Calculated properties

* gaseous Ge(SiH3)4, name: tetrakis(silyl)germane: binary-encounter-Bethe (BEB) theory on G0W0 levels//ωB97X-D3(BJ) (remark: not checked against measurements) electron energy at the ionization cross section maximum 56 eV
* tantalum heminitride [P-3m1, trigonal], free-standing wire, 0.47 nm across and running along [2-1-10],, 4 atoms per unit cell, composition Ta2N2: RPBE on rescaled r2SCAN geometries (remark: this method missed its lab check on elements' work functions; counted from a Fermi level inside its gap) WF 4.11 eV
* unpassivated (10-10) face of wurtzite ZnO, ordered monolayer of the carboxylic acid C12H25NO2 (R-COOH → RCOO* + H*, R = 11-aminoundecyl, H* on a surface anion): optB88-vdW on rev-vdW-DF2 geometries (remark: this kind of calculation missed its lab check) grafting density giving the lowest per-molecule energy (of 2.98, 3.98 and 4.47) 2.98 molecules/nm²
* clean surface of Al2O3 in the amorphous phase, reacted EtSH (split into C2H5S (on Al) and H (on O)), adsorbed at an areal density of 0.90/nm²: r2SCAN on r2SCAN+rVV10 geometries (remark: one small patch, and a learned potential made the glass; other products may be lower) change in the vacuum energy level from the adsorbate-free to the adsorbate-covered surface 0.01 eV